{"formula": "AgCoF4", "sg": "Cmmm", "case": "(010) surface, 14.5 Å film", "xc": "vdW-DF2", "remark": "not the ground state; doubtful", "work function [eV]": 7.56}
{"formula": "rhombohedral MgRh4Zn3(11-20) surface", "sg": "#166", "case": "4.2 Å film", "xc": "N12", "work function [eV]": 4.21}
{"formula": "monoclinic MoVS3Se", "sg": "#6", "case": "freestanding sheet, 1 layer", "xc": "HSE06+D3(BJ)", "remark": "doubtful", "work function [eV]": 6.08}
{"formula": "tetragonal Cu7GaSi2(100) surface", "sg": "#139", "case": "7.9 Å film", "xc": "r2SCAN meta-GGA", "work function [eV]": 4.73}
{"formula": "BaIrGe", "sg": "P4/nmm", "case": "(100) surface, 4.2 Å film", "xc": "HISS+SOC", "work function [eV]": 2.60}
{"formula": "Nb3MoRu2", "case": "(010) thin film, about 13 Å thick ({110} on the underlying cubic axes), with Ni for the outermost Ru", "xc": "HSE06 hybrid DFT", "work function [eV]": 3.91}
{"formula": "tetragonal ThPt2B2C(100) surface", "sg": "#139", "case": "3.8 Å film", "xc": "r2SCAN+SOC", "work function [eV]": 4.42}
{"formula": "tetragonal MnPt7Ge2(100) surface", "sg": "#139", "case": "7.9 Å film", "xc": "r2SCAN meta-GGA", "work function [eV]": 5.10}
{"formula": "hexagonal ThCd2(10-11) surface", "sg": "#191", "case": "13.3 Å film", "xc": "r2SCAN meta-GGA", "work function [eV]": 3.60}
{"formula": "tetragonal V8Cr(100) surface", "sg": "#139", "case": "4.4 Å film", "xc": "DFT-LDA", "work function [eV]": 4.05}
{"formula": "cubic CaPdBi(110) surface", "sg": "#216", "case": "7.1 Å film", "xc": "optB88-vdW", "work function [eV]": 3.55}
{"formula": "La2Y3", "sg": "R-3m", "case": "(11-20) surface, 7.2 Å film", "xc": "DFT (PBEsol)", "work function [eV]": 2.95}
{"formula": "hexagonal Mg4PtPdGe2(11-20) surface", "sg": "#187", "case": "6.6 Å film", "xc": "HSE06 hybrid DFT", "work function [eV]": 4.09}
{"formula": "monoclinic Y2RhSi2(010) surface", "sg": "#12", "case": "4.2 Å film", "xc": "DFT (PBEsol)", "work function [eV]": 3.42}
{"formula": "MoCr8", "case": "(101) thin film, about 8 Å thick ({310} on the underlying cubic axes)", "xc": "HLE17", "work function [eV]": 4.29}
{"formula": "hexagonal Cr4AlGeC2(11-20) surface", "sg": "#187", "case": "4.3 Å film", "xc": "DFT (PBEsol)", "work function [eV]": 4.18}
{"formula": "hexagonal Mn3Fe(0001) surface", "sg": "#194", "case": "11.7 Å film", "xc": "HSE06 hybrid DFT", "work function [eV]": 5.02}
{"formula": "SrLa2", "sg": "I4/mmm", "case": "(110) surface, 13.2 Å film", "xc": "DFT (PBEsol)", "work function [eV]": 2.78}
{"formula": "orthorhombic Y2Rh2Zn(010) surface", "sg": "#71", "case": "11.6 Å film", "xc": "DFT-LDA", "work function [eV]": 3.35}
{"formula": "orthorhombic La4As2TeS(110) surface", "sg": "#74", "case": "15.3 Å film", "xc": "HSE06 hybrid DFT", "work function [eV]": 2.71}
{"formula": "tetragonal HfIr8(110) surface", "sg": "#139", "case": "11.6 Å film", "xc": "DFT-LDA", "work function [eV]": 5.23}
{"formula": "orthorhombic Au2SnBi(100) surface", "sg": "#59", "case": "11.0 Å film", "xc": "DFT (PBEsol)", "work function [eV]": 4.40}
{"formula": "orthorhombic WHg2TlF6(001) surface", "sg": "#71", "case": "9.7 Å film", "xc": "rev-vdW-DF2", "work function [eV]": 4.08}
{"formula": "Ca2NiC2", "sg": "P-3m1", "case": "(010) surface, 4.4 Å film", "xc": "DFT (PBEsol)", "work function [eV]": 2.96}